At the MACE-MPA-0+D3(BJ) (machine-learned potential) level, tetragonal HfVO$_{4}$ (P$\bar{4}$m2) shows a minimum optical phonon frequency ω$_{min}$ at the Γ point (imaginary modes negative) of -161.6 1/cm.
At the LDA level, Fe3Co2Mn (P-3m1) (+1% biaxial strain in the (10-10) plane) shows a D(E) averaged from about 0.2 eV below to about 0.2 eV above E$_{F}$ of 1.118 states/eV per atom, a spin polarization near E$_{F}$ of 22.06 % and a maximum local spin moment of 2.596 μ_B.
At the GGA-PBEsol level, cubic CoGe (F$\bar{4}$3m) shows a D(E) averaged from about 0.2 eV below to about 0.2 eV above E$_{F}$ of 0.617 states/eV per atom and a total energy with respect to the C2/m structure of 811.2 meV/atom.
At the LDA level, tetragonal YSn$_{2}$Pb (P4/mmm) (remark: doubtful) shows an average Fermi velocity of 6.020 10⁵ m/s.